{"compound": "lanthanum nickel antimonide LaNiSb", "space_group": "P6₃/mmc, #194", "system": "(112̄0) facet, d_slab = 4.4 Å", "method": "HSEsol", "calculated electronic band gap [eV]": 0.67}
{"compound": "Al₂AsIn₃P₄", "space_group": "Cm, #8", "method": "hybrid DFT (HSE06)", "calculated electronic band gap [eV]": 2.02}
{"compound": "francium lutetium selenide FrLuSe₂", "space_group": "R3̄m, #166", "system": "(112̄0) facet, d_slab = 6.2 Å", "method": "HSE12s", "calculated electronic band gap [eV]": 2.16}
{"compound": "La-Pt-Pd-Al compound LaPtPdAl₂", "space_group": "P4/nmm, #129", "system": "(100) facet, d_slab = 4.4 Å", "method": "HSE12s", "calculated electronic band gap [eV]": 0.00}
{"compound": "W3RuIr2", "space_group": "P4/mmm", "system": "(101) surface, 8.0 Å film", "method": "hybrid DFT (HSE06)", "calculated electronic band gap [eV]": 0.00}
{"compound": "(112̄0) GaHgSbTe surface", "space_group": "R3m, #160", "system": "d_slab = 4.4 Å", "method": "hybrid DFT (HSE06)", "calculated electronic band gap [eV]": 1.84}
{"compound": "plumboselite (O₅Pb₃Se)", "space_group": "Cmc2₁, #36", "system": "two-dimensional crystal, 2 ML", "method": "r2SCAN+rVV10", "calculated electronic band gap [eV]": 3.26}
{"compound": "C₄Hf₂SiTi", "space_group": "P3m1, #156", "method": "vdW-DF3-opt1", "calculated electronic band gap [eV]": 0.76}
{"compound": "gadolinium cobalt aluminum germanide Gd₂CoAl₄Ge₂", "space_group": "I4/mmm, #139", "method": "DFT (r2SCAN)", "calculated electronic band gap [eV]": 0.00}
{"compound": "Ta-Ru-Co-Al compound TaRu₃Co₂Al₄", "space_group": "Amm2, #38", "system": "(010) facet, d_slab = 6.3 Å", "method": "DFT (PBEsol)", "calculated electronic band gap [eV]": 0.00}
{"compound": "GePd₄Si₂SnZr₄", "space_group": "Pm, #6", "method": "r2SCAN0", "calculated electronic band gap [eV]": 1.58}
{"compound": "barium magnesium platinum germanide BaMgPtGe₂", "space_group": "I4̄m2, #119", "system": "(100) facet, d_slab = 6.6 Å", "method": "HSE03", "calculated electronic band gap [eV]": 0.00}
{"compound": "scandium indium aluminum nitride ScInAlN₃", "space_group": "C2/c, #15", "system": "(010) facet, d_slab = 14.0 Å", "method": "HISS", "calculated electronic band gap [eV]": 1.11}
{"compound": "Ta-Mo compound Ta₄Mo₃", "space_group": "P6/mmm, #191", "method": "r2SCAN+SOC", "calculated electronic band gap [eV]": 0.00}
{"compound": "Hf-Zr-Pt compound HfZrPt₂", "space_group": "P4mm, #99", "method": "r2SCAN+SOC", "calculated electronic band gap [eV]": 0.00}
{"compound": "nickel platinum sulfide NiPt₃S₄", "space_group": "Fmmm, #69", "method": "DFT (r2SCAN)", "remark": "doubtful: the gap is so narrow that the bands may be crossed or inverted", "calculated electronic band gap [eV]": 0.03}
{"compound": "HfPt2Au", "system": "(110) film, about 12 Å thick, with Ag for the outermost Au", "method": "DFT (PBEsol)", "calculated electronic band gap [eV]": 0.00}
{"compound": "Cd₂Cu₄S₅Si₂Te₃", "space_group": "Pm, #6", "method": "hybrid DFT (HSE06)", "calculated electronic band gap [eV]": 1.15}
{"compound": "BCuSSe", "space_group": "Cc, #9", "method": "r2SCAN+SOC", "calculated electronic band gap [eV]": 1.63}
{"compound": "CaAg2S2", "space_group": "P-3m1", "system": "(11-20) surface, 4.1 Å film", "method": "hybrid DFT (HSE06)", "calculated electronic band gap [eV]": 2.17}
{"compound": "Ta-W-Cu compound Ta₂WCu", "system": "(110) slab, thickness ≈ 9 Å, Pt substituted for the outermost Cu", "method": "MS-B86bl", "calculated electronic band gap [eV]": 0.00}
{"compound": "titanium sulfide Ti₅S₄", "space_group": "I4/m, #87", "method": "hybrid DFT (HSE06)", "calculated electronic band gap [eV]": 0.00}
{"compound": "inverse perovskite GeOSr₃", "space_group": "Pnma, #62", "method": "HISS+SOC", "calculated electronic band gap [eV]": 0.89}
{"compound": "CFLaN₂", "space_group": "P2₁/m, #11", "method": "DFT (r2SCAN)", "calculated electronic band gap [eV]": 3.39}